Simulation summary

clean Si(100)-p(2×2) buckled-dimer surface after addition of 3.4 H atoms per nm², recoil ejection of SiH from the surface, center-of-mass impulse on SiH along the outward normal, with its Si atom 1.39 Å below the highest atom and 3 Si-Si bonds to the substrate, cell area 1.18 nm², T = 0 K by RPBE on r²SCAN geometries (remark: the same calculation in r2SCAN missed its lab check on differences between elements' cohesive energies) → ΔE for removal of neutral SiH to infinity (all atoms frozen) 6.24 eV